DFT results

When the reaction NH3(g) → NH2* + H* (dissociative adsorption; NH2 goes to the Si atom and H to the Ge atom) at the two atoms of one dimer (bare Si and bare Ge) on bare silicon (001) wafer surface, 2×1 reconstructed (2.36 nm² slab cell) is calculated with r2SCAN+rVV10, the zero-point vibrational contribution to the activation energy out of the adsorbed precursor state is -0.21 eV, the ΔE_ZPE of the TS with respect to the separated reactants is -0.06 eV, the ΔE_ZPE of adsorption, prior to reaction is 0.15 eV and the ΔZPE of reaction (separated reactants → product) is -0.01 eV.
When amorphous gallium zinc oxide (Ga:Zn = 1:5 in atomic ratio) with interstitial hydrogen (averaged across sites, EF at the CBM, relative to half the H2 energy) is calculated with HSE (remark: a learned potential made the glass; not checked against measurements), the energy required to form the defect in charge state +1 is -0.48 eV and the q = -1 formation energy (hydride-only data for q = -1) is 0.55 eV.